Sc2Rh4TlAl [P4/mmm] / HSE06 / computed energy band gap 0.0 eV
MnTiF6 (manganese hexafluorotitanate) [Fm-3m], point defect He_{i}×, 32-atom supercell, elemental reference states / r2SCAN / E_f 0.0 eV
Sc2Ag2Al [Cmmm], (110) surface, 8.4 Å film / r2SCAN / workfunction 3.3 eV
Mg2RhAu4 [I4/mmm], point defect Rh_{Au}×, 28-atom supercell, elemental reference states / PBEsol / E_f 1.0 eV
alpha-uranium trioxide (10-10) surface [P-3m1], 13.0 Å thick film / PBEsol+U (remark: doubtful: it includes the strain energy of another functional's geometry) / surface formation energy 0.6 J/m²
RbMg4Sb3 [R-3m], point defect V_{Sb}× (8-fold site), 32-atom simulation cell / HSE06 (remark: doubtful) / total spin moment per cell 0.500 μB / largest single-site spin moment (m_max) 0.011 μB
NiSi2 (nickel disilicide) [Fm-3m], point defect Pb_{Ni}, 1 of 16 replaced / LDA (remark: doubtful: it includes the strain energy of another functional's geometry) / ΔE_sub 6.5 eV
RbKC2O2 [Cmcm] / HSE06 / volume 18 Å3/atom
In2GaSb3 [Imm2], (010) surface, 6.8 Å film / PBEsol / surface formation energy 0.5 J/m²
MgHg4Te5 [Cm], point defect In_{Hg} (site 3 of 4), 1 of 12 replaced / GAM (remark: doubtful: it includes the strain energy of another functional's geometry) / ΔE_sub -0.3 eV
Ti3Co2Pd2As4 [Pm], point defect V_{As}× (next to 3 Co, 1 Pd and 4 Ti), 33-atom supercell, elemental reference states / PET-OMat-S (machine-learned potential) / E_f 3.4 eV
AgCu7 [Fmmm], point defect Zn_{Ag}, 1 of 4 replaced / vdW-DF2 / ΔE_sub -0.5 eV